Calculated properties

| formula | space group | system | theory | remark | result |
|---|---|---|---|---|---|
| c-boron nitride | - | Hf_B center, Δμi = 0 for all elements, relative to the elemental phases | HSE06 | a hybrid suits this metal reservoir poorly; not checked against measurements | defect formation energy with EF halfway between the VBM and CBM 8.36 eV; most stable charge state with the Fermi level at midgap 1 e; E_form at the VBM (q = +1) 5.46 eV; E_form at the VBM (q = 0) 10.57 eV |
| a-InGaO (In:Ga = 2:1) | - | In atom (bonded to 6 O; 2.62 Å from the defect) at an O vacancy holding two H (charge +2; as one H on metal and a hydroxyl; the missing O was bonded to 4 In; nearest metals In at 2.1 Å, In at 2.2 Å, In at 2.3 Å, In at 2.6 Å and In at 3.6 Å) | HSE06 on r2SCAN geometries | such values missed their lab check, which had only other elements; a learned potential made the glass | ¹¹⁵In C_Q 238 MHz |
| a-GaZnO (Ga:Zn = 1:5) | - | O atom (bonded to 2 Ga and 1 Zn; 2.47 Å from the defect) at interstitial H (charge -1; as a hydroxyl; nearest metals Zn at 2.2 Å, Ga at 2.3 Å, Zn at 2.5 Å, Zn at 2.6 Å and Zn at 2.7 Å) | r2SCAN | such values missed their lab check; a learned potential made the glass; metals trap two of the electrons, and in HSE06 such forms are almost never as stable as charge +1; includes a lasting rearrangement of the glass | oxygen-17 quadrupolar coupling C_Q 5.07 MHz; η (EFG) 0.69 |
| a-InGaZnO4 (low density, 4.75 g/cc) | - | In atom (with a share of the trapped electrons; neighbours O at 2.09, 2.18, 2.26 and 2.38 Å; nearest metal In at 2.84 Å; 1.64 Å from the defect) at an O vacancy holding one H (charge -1; as H on metal; the missing O was bonded to 3 In; nearest metals In at 1.6 Å, In at 1.9 Å, In at 2.1 Å, Zn at 3.0 Å and Zn at 3.3 Å) | LAK ΔSCF on r2SCAN geometries | not checked against measurements; a learned potential made the glass; it may ionize in a larger cell; metals trap two of the electrons, and in HSE06 such forms are almost never as stable as charge +1; without the cell's charged background, about 0.2 eV higher per unit of positive charge | indium 3d core-level binding energy minus its mean value in the film without defects -0.97 eV |
| fcc Cu(110) with one adsorbed Si atom per cell | - | 108 Å² surface cell | LAK + Boltzmann transport | the same calculation in r2SCAN missed its lab check | fraction of drift momentum lost in surface scattering, 1 - p (0 if specular) 0.454; Δρ·d per surface, thick-film limit, averaged over current directions 5.98 μΩ cm nm; (ρ − ρ_bulk)·d per surface of a thick film, current parallel to [1-10] 5.25 μΩ cm nm; (ρ − ρ_bulk)·d per surface of a thick film, current parallel to [001] 6.73 μΩ cm nm; diffuse scattering cross section per defect 37.3 Å²; added resistivity × thickness versus the clean surface, scaled to one defect per nm² 4.91 μΩ cm nm |
| gaseous TiCp(NMe2) | - | name: (cyclopentadienyl)(dimethylamido)titanium | ωB97X-D3(BJ) | - | Hirshfeld partial charge on titanium 0.30 e; Hirshfeld partial charge on the cyclopentadienyl (Cp) ligand -0.12 e; net charge on the dimethylamino ligand from Hirshfeld population analysis -0.18 e; unpaired spin population on titanium from Hirshfeld analysis 1.77; Hirshfeld spin population on the Cp ligand 0.16; integrated spin density on the dimethylamido moiety (Hirshfeld partitioning) 0.07 |
| monoclinic ZrO2 | P21/c | vacancy of O next to interstitial H, charge -2, spin 1/2, on the O site with 4 Zr at a mean 2.21 Å, about C1 symmetry, nucleus: O with 4 Zr at 2.10 to 2.31 Å and 1 H at 2.27 Å, 4.05 Å from the atom with the most spin | HSE06 | - | oxygen-17 hyperfine interaction tensor eigenvalue closest to zero -0.22 MHz; ¹⁷O HFC principal value Aii (second largest in magnitude) -0.42 MHz; largest-magnitude principal value of the ¹⁷O hyperfine tensor -7.33 MHz; core correction A1c to the ¹⁷O Fermi-contact hyperfine coupling 0.92 MHz |
| thermal ALD of Ru on Ru(0001) using sequential pulses of Ru(C6H6)(chd), CH3CH2I and H2 | - | doses: 10 Pa for 2 s then 100 Pa for 10 s then 100 Pa for 10 s, with 5 s purges, chd: 1,3-cyclohexadiene | a mean-field microkinetic model on rev-vdW-DF2 (worse than guessing on published processes) | this model missed its lab check; the model has no sink for the precursor's carbon, so any that stays limits growth; by-products leave only because the model's crowding weakens their binding; self-limited growth, with solid C favoured; growth that counts as self-limited may still rise with the dose | net Ru atom uptake per ALD cycle at 400 °C 0.17 atoms/nm² |
| wurtzite Al0.67Sc0.33N with B on 8.33% of the cation sites | - | (0001) film at +1% biaxial strain, one quasi-random Al28Sc16B4N48 cell | r2SCAN+rVV10 | - | average Born effective charge of N perpendicular to the c axis -2.77 e; mean BEC of N along c -2.97 e |
| T-phase (P42/nmc) Hf0.5Zr0.5O2 (101) film with 5 layers of metal ions and vacuum on both sides | - | hkl relative to a 3.6 Å × 3.6 Å × 5.2 Å cell, alternating Hf and Zr cation planes, unpassivated | r2SCAN+rVV10 | not checked against measurements; the k-mesh can miss a band edge | ionization energy averaged over both surfaces 7.14 eV; electron affinity averaged over both surfaces 2.76 eV; computed bandgap energy (counting any surface states) 4.38 eV |
| a-Si3N4 with an areal density of 4.3 per nm² for NH2 and 4.3 per nm² for NH | - | reaction [C2H4S2]H* + HfCl4 → [C2H4S2]HfCl3* + HCl at a full inhibitor layer of 1,2-ethanedithiol (bound by ethanedithiol + NH2* → C2H5S2* + NH3; 3.4 per nm²), less one molecule per cell,, cell footprint 1.16 nm² | optB88-vdW//r2SCAN+rVV10 | not checked against measurements; a lower path may exist; its edge-sharing tetrahedra may be unusually reactive; one patch of a glass that a learned potential made; the reference layer relaxed to a lower form; the slab has a lower form | ETS relative to the separated reactants 0.12 eV; activation energy Ea referenced to the adsorbed state 1.36 eV |
| OH-terminated SiO2(101) (α-cristobalite, single silanols, 4.9 OH nm⁻²) | - | etch step (*O)3Si(SH) + HCl(g) → (*O)2SiCl(SH) + *OH (HCl breaking the Si-O back bond), computational cell spanning 1.63 nm² in the surface plane | rev-vdW-DF2//r2SCAN+rVV10 | r2SCAN+rVV10 missed its lab check on barriers | forward barrier from the adsorbed state 1.64 eV; TS energy relative to isolated reactants 1.28 eV; reverse barrier height 0.33 eV |